First-principles data

Calculations on La2Te3O12 (space group P-3m1) with r2SCAN yield a total magnetic moment per atom of 0.00 Bohr magnetons per atom.
Calculations on triclinic ordered Cd0.9375Zn0.0625SeS (space group P1) with r2SCAN yield a total magnetic moment per atom of 0.00 Bohr magnetons per atom.
With r2SCAN, we obtain for hexagonal CrNiP2 (space group P63/mmc) a total magnetic moment per atom of 0.00 Bohr magnetons per atom.
With PBEsol, we obtain for monoclinic BaCaIn2Pd3PtTl2 (space group Pm) a total magnetic moment per atom of 0.00 Bohr magnetons per atom.
Calculations on orthorhombic Ge2SiTeTh2 (space group Ama2) with r2SCAN yield a total magnetic moment per atom of 0.00 Bohr magnetons per atom.
Calculations on cubic CGa2PdTa3 (space group Fd-3m) with r2SCAN yield a total magnetic moment per atom of 0.00 Bohr magnetons per atom.
Calculations on NiPt2S6 (space group P-31m) with r2SCAN+rVV10 yield a total magnetic moment per atom of 0.00 Bohr magnetons per atom.
With r2SCAN, we obtain for rhombohedral N2TaW (space group R-3m) a total magnetic moment per atom of 0.00 Bohr magnetons per atom.
With r2SCAN+rVV10, we obtain for trigonal BCPSi (space group P3m1) a total magnetic moment per atom of 0.00 Bohr magnetons per atom.
With r2SCAN, we obtain for tetragonal NNiPrSi (space group P4/nmm) (remark: 4f moments left out) a total magnetic moment per atom of 0.00 Bohr magnetons per atom.
With PBEsol, we obtain for Hf3Sn2C2 (space group P-3m1) a total magnetic moment per atom of 0.00 Bohr magnetons per atom.
With r2SCANh, we obtain for orthorhombic Cs3Cu2NaSTe2 (space group Cmcm) a total magnetic moment per atom of 0.00 Bohr magnetons per atom.
Calculations on Hf6Zr8N19 (space group C2/m) with r2SCAN yield a total magnetic moment per atom of 0.00 Bohr magnetons per atom.
Calculations on tetragonal CN4Ti8 (space group P-4m2) with r2SCAN yield a total magnetic moment per atom of 0.00 Bohr magnetons per atom.
With r2SCAN, we obtain for hexagonal Cu3KO6Zr2 (space group P63/mcm) a total magnetic moment per atom of 0.00 Bohr magnetons per atom.
Calculations on orthorhombic NiPa (space group Cmcm) with r2SCAN yield a total magnetic moment per atom of 0.00 Bohr magnetons per atom.
Calculations on monoclinic GeNaSe5Sr5 (space group P2) with r2SCAN yield a total magnetic moment per atom of 0.00 Bohr magnetons per atom.
Calculations on Ga2AsTe (space group P-3m1) with r2SCAN+rVV10 yield a total magnetic moment per atom of 0.00 Bohr magnetons per atom.
With r2SCAN+rVV10, we obtain for monoclinic F12KrNb2 (space group C2/m) a total magnetic moment per atom of 0.00 Bohr magnetons per atom.
With r2SCANh, we obtain for rhombohedral Al31As31AtCu (space group R3m) a total magnetic moment per atom of 0.00 Bohr magnetons per atom.
With r2SCAN, we obtain for monoclinic Cu2FeGaO4 (space group P2/m) a total magnetic moment per atom of 0.00 Bohr magnetons per atom.
Calculations on monoclinic InO6RuSr2 (space group P21/c) with r2SCAN yield a total magnetic moment per atom of 0.00 Bohr magnetons per atom.
With r2SCAN, we obtain for monoclinic AlMgNa3O6Sn (space group C2) a total magnetic moment per atom of 0.00 Bohr magnetons per atom.
Calculations on orthorhombic AgBi5Ni4 (space group Cmcm) with r2SCAN+rVV10 yield a total magnetic moment per atom of 0.00 Bohr magnetons per atom.